Mo3Ge2Si4 in I4/mmm, Bi substituting for Ge, 25% Bi | r2SCAN+D3(BJ)-ATM | electronic density of states near the Fermi level (within about 0.4 eV) 0.193 states/eV per atom
SnZnO2 in P-1, (001) surface, 22.2 Å film | DFT (PBEsol) | E_vac − E_VBM 5.35 eV
cubic GaAgCs2Cl6 in No. 225, (110)-oriented surface, thickness t = 14.3 Å | DFT-LDA | theoretical band-gap energy 1.26 eV
orthorhombic Al4CuPdCa2 in No. 38 | r2SCAN+SOC | electronic density of states near the Fermi level (within about 0.2 eV) 0.385 states/eV per atom
MnTe in I-4m2, Sb substituting for Te, 1 in 16 | r2SCAN meta-GGA (remark: doubtful: the cells may be in different spin or electronic states, so their differences needn't come from the stated change) | substitution energy E_sub 2.04 eV
orthorhombic NiNb4 in No. 69, (010)-oriented surface, thickness t = 6.4 Å | r2SCAN meta-GGA | electronic density of states near the Fermi level (within about 0.2 eV) 1.143 states/eV per atom
cubic NiFe3N in No. 221 | DFT (PBEsol) | electronic density of states near the Fermi level (within about 0.4 eV) 1.127 states/eV per atom | degree of spin polarisation around EF -40.41 % | maximum site-projected spin moment 2.045 Bohr magnetons
HfWSi2C4 in P3m1, Ga substituting for Si (site 1 of 2), 1 in 8 | r2SCAN meta-GGA | electronic density of states near the Fermi level (within about 0.4 eV) 0.315 states/eV per atom
Si4C3Ge in Pmn21, (010) surface, 11.5 Å film | r2SCAN meta-GGA | electronic density of states near the Fermi level (within about 0.2 eV) 0.223 states/eV per atom
tetragonal YLa4Mg5 in No. 123 | DFT (PBEsol) | C33 49.77 GPa | C44 40.89 GPa | Poisson's ratio (Voigt–Reuss–Hill average) 0.255
Y5Pt2Ag in I4/mcm, neutral Pt vacancy, 32-atom cell, from the pure elements | r2SCAN meta-GGA | formation enthalpy 3.57 eV
cubic OsRb2F6 in No. 225 | r2SCAN meta-GGA | degree of spin polarisation around EF -100 % | maximum site-projected spin moment 1.183 Bohr magnetons